Simulation summary

r²SCAN run on ZrSnS2 (P63/mmc) finished: Zr 4d electron count per atom (filled states) = 2.9, Sn 5s electron count per atom (filled states) = 1.8, DOS-weighted average of E − EF over occupied Sn 5s states = -6.44 eV, Sn 5p electron count per atom (filled states) = 2.0, S 3p electron count per atom (filled states) = 4.6, DOS-weighted average of E − EF over occupied S 3p states = -3.60 eV